First-principles data

Task: estimate the PBEsol result for La3In2 (010) (Immm) (11.1 Å thin film).
Answer: N(E) within ~0.2 eV of EF 1.201 states/eV per atom

Q: What does HISS give for CaBSi (11-20) (P-6m2) (8.8 Å thin film) (remark: doubtful)?
A: The N(E) within ~0.2 eV of EF is 0.283 states/eV per atom.